Calculated properties

According to DFT-HSE06, monoclinic (P21/c) ZrO2 with Y on 6.25% of the cation sites, Ga on 6.25% of the cation sites and compensating vacancies on 3.12% of the O sites (stress-free, one quasi-random Zr28Y2Ga2O62 cell) (remark: not checked against measurements) has a mean electronic dielectric constant of 4.36.
At the DFT-r2SCAN level, Si-doped polar orthorhombic ZrO₂ (Pca2₁) with Si on 6.25% of cation sites (zero stress, one Zr₃₀Si₂O₆₄ special quasirandom structure (SQS)) (remark: not checked against measurements; the polar phase is strongly distorted) shows a mean electronic dielectric constant of 4.89.
At the r2SCAN+rVV10 level, monoclinic HfO₂, space group P21/c, doped with bismuth (12.5% of cation sites) and containing 3.12% compensating oxygen vacancies (zero stress, one Hf₂₈Bi₄O₆₂ special quasirandom structure (SQS)) (remark: not checked against measurements) shows a mean electronic dielectric constant of 4.72.
According to DFT (LDA), tetragonal (P42/nmc) ZrO2 with Al on 12.5% of the cation sites and compensating vacancies on 3.12% of the O sites, with the dopants filling adjacent cation planes in turn, normal to the polar phase's a axis (fully relaxed Zr₂₈Al₄O₆₂ supercell) (remark: not checked against measurements) has a mean electronic dielectric constant of 5.26.
At the DFT-r2SCAN level, Ce-substituted HfO₂ with the tetragonal P42/nmc structure and an Ce cation fraction of 12.5% (epitaxially strained to the (001) plane of the polar phase at 0% biaxial strain, in its own lowest-energy orientation, single Hf₂₈Ce₄O₆₄ SQS) (remark: not checked against measurements; the tetragonal cell is distorted, and is tetragonal only on average) shows a mean electronic dielectric constant of 5.01.
At the DFT-r2SCAN level, monoclinic (P21/c) HfO2 with C on 12.5% of the cation sites (stress-free, one quasi-random Hf28C4O64 cell) (remark: not checked against measurements) shows a mean electronic dielectric constant of 4.24.
At the DFT-HSE06 level, monoclinic HfO₂, space group P21/c, doped with dysprosium (6.25% of cation sites) and containing 1.56% compensating oxygen vacancies (zero stress, one Hf₃₀Dy₂O₆₃ special quasirandom structure (SQS)) (remark: not checked against measurements) shows a mean electronic dielectric constant of 4.20.
At the DFT-r2SCAN level, tetragonal (P42/nmc) ZrO2 with Pb on 3.12% of the cation sites and compensating vacancies on 1.56% of the O sites (stress-free, one quasi-random Zr31PbO63 cell) (remark: not checked against measurements) shows a mean electronic dielectric constant of 5.12.
At the r2SCAN+rVV10 level, Y-doped tetragonal (P42/nmc) Hf₀.₅Zr₀.₅O₂ with Y on 6.25% of cation sites and compensating vacancies on 1.56% of O sites (epitaxially strained to the (001) plane of the polar phase at +1% biaxial strain, in its own lowest-energy orientation, single Hf₁₅Zr₁₅Y₂O₆₃ SQS) (remark: not checked against measurements; the tetragonal cell is distorted, and is tetragonal only on average) shows a mean electronic dielectric constant of 4.79.
At the DFT-r2SCAN level, Hf₀.₅Zr₀.₅O₂:Gd,F (P21/c monoclinic) with 3.12% cation-site Gd and 1.56% anion-site F (zero stress, one Zr₁₆Hf₁₅GdO₆₃F special quasirandom structure (SQS)) (remark: not checked against measurements) shows a mean electronic dielectric constant of 4.66.
According to DFT-r2SCAN, ZrO₂:La,Y (P21/c monoclinic), La on 6.25% and Y on 6.25% of cation sites, compensating vacancies on 3.12% of O sites (zero stress, one Zr₂₈La₂Y₂O₆₂ special quasirandom structure (SQS)) (remark: not checked against measurements) has a mean electronic dielectric constant of 4.73.
At the DFT (LDA) level, Ti-substituted HfO₂ with the tetragonal P42/nmc structure and an Ti cation fraction of 6.25% (epitaxially strained to the (001) plane of the polar phase at -1% biaxial strain, in its own lowest-energy orientation, single Hf₃₀Ti₂O₆₄ SQS) (remark: not checked against measurements; the tetragonal cell is distorted, and is tetragonal only on average) shows a mean electronic dielectric constant of 5.28.
At the DFT-HSE06 level, the polar Pca2₁ phase of ZrO₂ with 6.25 cat.% Ca and 6.25 cat.% W (zero stress, one Zr₂₈Ca₂W₂O₆₄ special quasirandom structure (SQS)) (remark: not checked against measurements) shows a mean electronic dielectric constant of 4.69.
At the r2SCAN+rVV10 level, monoclinic ZrO₂, space group P21/c, doped with boron (12.5% of cation sites) and containing 3.12% compensating oxygen vacancies (zero stress, one Zr₂₈B₄O₆₂ special quasirandom structure (SQS)) (remark: not checked against measurements) shows a mean electronic dielectric constant of 4.54.
According to DFT-r2SCAN, Ga/Nb co-doped tetragonal ZrO₂ (P42/nmc) with 12.5% Ga and 12.5% Nb on the cation sites (zero stress, one Zr₂₄Ga₄Nb₄O₆₄ special quasirandom structure (SQS)) (remark: not checked against measurements; the tetragonal cell is distorted, and is tetragonal only on average; the cell is held, and may deform if free) has a mean electronic dielectric constant of 5.06.
At the DFT (LDA) level, Y-doped tetragonal (P42/nmc) Hf₀.₅Zr₀.₅O₂ with Y on 12.5% of cation sites and compensating vacancies on 3.12% of O sites (epitaxially strained to the (001) plane of the polar phase at 0% biaxial strain, in its own lowest-energy orientation, single Hf₁₄Zr₁₄Y₄O₆₂ SQS) (remark: not checked against measurements; the tetragonal cell is distorted, and is tetragonal only on average) shows a mean electronic dielectric constant of 5.18.
According to DFT (LDA), Mn-doped tetragonal (P42/nmc) ZrO₂ with Mn on 9.38% of cation sites and compensating vacancies on 4.69% of O sites (zero stress, one Zr₂₉Mn₃O₆₁ special quasirandom structure (SQS)) (remark: not checked against measurements; an electronic state is unsure) has a mean electronic dielectric constant of 5.68.
According to DFT-PBEsol, polar orthorhombic Hf₀.₅Zr₀.₅O₂ (space group 29) with cation-site Co at 6.25% and compensating O vacancies on 3.12% of the O sublattice (zero stress, one Hf₁₅Zr₁₅Co₂O₆₂ special quasirandom structure (SQS)) (remark: not checked against measurements; the gap is narrow, which makes responses unsure) has a mean electronic dielectric constant of 5.39.
According to DFT-PBEsol, tetragonal (P42/nmc) HfO2 with Al on 3.12% of the cation sites and Ta on 3.12% of the cation sites (stress-free, one quasi-random Hf30AlTaO64 cell) (remark: not checked against measurements; the tetragonal cell is distorted, and is tetragonal only on average; the cell is held, and may deform if free) has a mean electronic dielectric constant of 5.05.
According to DFT-r2SCAN, monoclinic (P21/c) ZrO2 with Sc on 18.8% of the cation sites and compensating vacancies on 4.69% of the O sites (stress-free, one quasi-random Zr26Sc6O61 cell) (remark: not checked against measurements) has a mean electronic dielectric constant of 4.67.
According to r2SCAN+rVV10, 3.12 cat.% La + 3.12 cat.% Sc co-doped tetragonal HfO₂ (P42/nmc) with compensating O vacancies on 1.56% of O sites (zero stress, one Hf₃₀LaScO₆₃ special quasirandom structure (SQS)) (remark: not checked against measurements; the tetragonal cell is distorted, and is tetragonal only on average) has a mean electronic dielectric constant of 4.73.
At the r2SCAN+rVV10 level, monoclinic Hf₀.₅Zr₀.₅O₂, space group P21/c, doped with manganese (3.12% of cation sites) and containing 1.56% compensating oxygen vacancies (zero stress, one Zr₁₆Hf₁₅MnO₆₃ special quasirandom structure (SQS)) (remark: not checked against measurements) shows a mean electronic dielectric constant of 4.72.
At the DFT-r2SCAN level, P42/nmc ZrO₂ containing 6.25 cation% Sn and non-compensating O vacancies on 3.12% of the O sublattice (zero stress, one Zr₃₀Sn₂O₆₂ special quasirandom structure (SQS)) (remark: not checked against measurements) shows a mean electronic dielectric constant of 5.23.
According to DFT (LDA), Sr-doped tetragonal (P42/nmc) HfO₂ with Sr on 3.12% of cation sites and compensating vacancies on 1.56% of O sites (epitaxially strained to the (111) plane of the polar phase at -3% biaxial strain, in its own lowest-energy orientation, single Hf₃₁SrO₆₃ SQS) (remark: not checked against measurements; the tetragonal cell is distorted, and is tetragonal only on average) has a mean electronic dielectric constant of 5.04.
According to r2SCAN+rVV10, polar orthorhombic (Pca21) HfO2 with Al on 12.5% of the cation sites and compensating vacancies on 3.12% of the O sites, with the dopants filling adjacent cation planes in turn, normal to the polar phase's b axis (stress-free, Hf28Al4O62 cell) (remark: not checked against measurements) has a mean electronic dielectric constant of 4.52.
At the DFT-PBEsol level, Sr-doped tetragonal (P42/nmc) ZrO₂ with Sr on 6.25% of cation sites and compensating vacancies on 3.12% of O sites (epitaxially strained to the (001) plane of the polar phase at -2% biaxial strain, in its own lowest-energy orientation, single Zr₃₀Sr₂O₆₂ SQS) (remark: not checked against measurements) shows a mean electronic dielectric constant of 5.45.
At the DFT (LDA) level, tetragonal ZrO₂ (P42/nmc) whose O sites are 3.12% vacant, uncompensated (in-plane lattice fixed to that of the (001)-oriented polar phase under 0% biaxial strain, own lowest-energy orientation, Zr₃₂O₆₂ supercell) (remark: not checked against measurements) shows a mean electronic dielectric constant of 6.16.
According to r2SCAN+rVV10, Mg-doped tetragonal (P42/nmc) ZrO₂ with Mg on 9.38% of cation sites and compensating vacancies on 4.69% of O sites (zero stress, one Zr₂₉Mg₃O₆₁ special quasirandom structure (SQS)) (remark: not checked against measurements) has a mean electronic dielectric constant of 4.90.
According to DFT-PBEsol, Mn-doped tetragonal (P42/nmc) ZrO₂ with Mn on 6.25% of cation sites and compensating vacancies on 3.12% of O sites (zero stress, one Zr₃₀Mn₂O₆₂ special quasirandom structure (SQS)) (remark: not checked against measurements) has a mean electronic dielectric constant of 5.58.
According to DFT-r2SCAN, Ce-substituted HfO₂ with the tetragonal P42/nmc structure and an Ce cation fraction of 25% (zero stress, one Hf₂₄Ce₈O₆₄ special quasirandom structure (SQS)) (remark: not checked against measurements; the tetragonal cell is distorted, and is tetragonal only on average; the cell is held, and may deform if free) has a mean electronic dielectric constant of 5.30.
At the DFT (LDA) level, the tetragonal polymorph of ZrO₂ (P42/nmc) (polar-phase (111) in-plane lattice, ε∥ = -2%, this phase in its lowest-energy epitaxial orientation) (remark: not checked against measurements) shows a mean electronic dielectric constant of 5.60.
According to r2SCAN+rVV10, Mg-doped tetragonal (P42/nmc) ZrO₂ with Mg on 6.25% of cation sites and compensating vacancies on 3.12% of O sites (epitaxially strained to the (001) plane of the polar phase at -2% biaxial strain, in its own lowest-energy orientation, single Zr₃₀Mg₂O₆₂ SQS) (remark: not checked against measurements) has a mean electronic dielectric constant of 4.95.